Computed values

TaN in P-6m2, I trapped at a vacancy of N, I next to 6 Ta and 8 N by r2SCAN meta-GGA -> closest I-Ta contact 2.46 angstrom, closest I-N contact 2.96 angstrom, off-centre distance of iodine from the closest ideal nitrogen site (vacated) 0.00 angstrom
Ni/Rh(111) (single adatom, 3% biaxial compression) by transition-state theory on r2SCAN+rVV10 with PBEsol's prefactor (remark: not checked against measurements; functionals disagree on its spin; the slab's magnetism may be an artefact) -> adatom hop rate per path along the easy diffusion direction at 25 °C 2e+09 s⁻¹, adatom hop rate per path along the easy diffusion direction at 100 °C 8.3e+09 s⁻¹, adatom hop rate per path along the easy diffusion direction at 250 °C 4.2e+10 s⁻¹, adatom hop rate per path along the easy diffusion direction at 400 °C 1e+11 s⁻¹